orthorhombic RuCuZnGa (Pmmm, #47)
functional: DFT-r2SCAN
DOS at the Fermi level: 0.35 per eV per atom